Calculated properties

* H₂FeO₂ in No. 164: LDA+U (remark: doubtful: the run may have ended in a false, metastable or unconverged electronic or spin state) total magnetic moment per atom 0.80 Bohr magnetons per atom
* Ni₃Fe₄(110) slab in No. 12, 11.8 Å thin film: RPBE total magnetic moment per atom 1.82 Bohr magnetons per atom
* Mn₂SbBi(112̄0) slab in No. 187, 4.2 Å thin film: PBE total magnetic moment per atom 1.62 Bohr magnetons per atom
* MnVP(100) slab in No. 129, 8.7 Å thin film: revPBE (remark: doubtful) total magnetic moment per atom 0.50 Bohr magnetons per atom
* VAlBi in P3112, (0001) surface, 7.2 Å film: vdW-DF-cx total magnetic moment per atom 0.67 Bohr magnetons per atom
* alpha-Sr2VO4 in I4/mmm, (001) surface, 12.6 Å film: AM05 total magnetic moment per atom 0.11 Bohr magnetons per atom
* L11 PtCo(112̄0) slab, 8.1 Å thin film: PBE total magnetic moment per atom 1.16 Bohr magnetons per atom
* Sn₂MoS₆ in No. 12: vdW-DF total magnetic moment per atom 0.09 Bohr magnetons per atom
* Ni₃Fe₂(101̄1) slab in No. 166, 4.3 Å thin film: PBEsol total magnetic moment per atom 1.55 Bohr magnetons per atom
* MnCuZn2 in P4/mmm, (110) surface, 7.7 Å film: PBEsol total magnetic moment per atom 0.81 Bohr magnetons per atom
* Co₃Pt in No. 65: LDA total magnetic moment per atom 1.33 Bohr magnetons per atom
* beta-MnO₂(100) slab, 8.9 Å thin film: PBEsol (remark: not the ground state) total magnetic moment per atom 1.00 Bohr magnetons per atom